DFT results

Task: estimate the rev-vdW-DF2 result for PtPd2Al (P4/mmm).
Answer: elastic stiffness c13 164.5 GPa, elastic stiffness c33 257.7 GPa, elastic stiffness c44 99.27 GPa, isotropic Poisson ratio (VRH) 0.338, longitudinal sound velocity vl (polycrystalline) 4.859 km/s and vt (polycrystal) 2.406 km/s

Task: estimate the HSE result for K3VSe4 (I-43m) (on the lattice of Tl3VSe4).
Answer: computed bandgap 1.99 eV